DFT results

When AgGa₄Al₃(010) surface [C2/m] (d_slab = 4.3 Å) is calculated with HSE06 (remark: doubtful: it includes the strain energy of another functional's geometry), the surface energy is 0.70 J/m^2.
When the (110) surface of K2LiInAs2 [Cmce] (9.9 Å film) is calculated with TM (remark: doubtful: it includes the strain energy of another functional's geometry), the surface energy is 0.55 J/m^2.
We ran LDA on BaAu₂GeTe₄(010) surface [I222] (d_slab = 15.9 Å) (remark: doubtful: it includes the strain energy of another functional's geometry) and found that its surface energy is 0.27 J/m^2.
When Bi₃Sb₂Te₂(110) surface [C2/m] (d_slab = 8.5 Å) is calculated with PBEsol, the surface energy is 0.35 J/m^2.
When PdNiF₂(112̄0) surface [R3̄m] (d_slab = 5.7 Å) is calculated with BLYP (remark: doubtful: it includes the strain energy of another functional's geometry), the surface energy is 0.46 J/m^2.
We ran mBEEF on ScGeO(100) surface [P4/nmm] (d_slab = 3.7 Å) (remark: doubtful: it includes the strain energy of another functional's geometry) and found that its surface energy is 0.90 J/m^2.
When Hf₂TaMoSi₂(100) surface [Pmn2₁] (d_slab = 7.0 Å) is calculated with r2SCAN, the surface energy is 2.82 J/m^2.
When SrHOBr(112̄0) surface [P6₃mc] (d_slab = 6.2 Å) is calculated with WC, the surface energy is 0.50 J/m^2.
When Ti₃Co₂Cu₃(101̄0) surface [P6̄2m] (d_slab = 5.6 Å) is calculated with PBEsol, the surface energy is 2.72 J/m^2.
When the (110) surface of La4AgIn [P4/mmm] (11.1 Å film) is calculated with LDA (remark: doubtful: it includes the strain energy of another functional's geometry), the surface energy is 0.85 J/m^2.
We ran r2SCAN on the (001) surface of IrSbP [P21/c] (5.8 Å film) and found that its surface energy is 1.31 J/m^2.
When Ta₇Cr₆(101̄1) surface [R3̄m] (d_slab = 4.2 Å) is calculated with r2SCAN+rVV10, the surface energy is 3.63 J/m^2.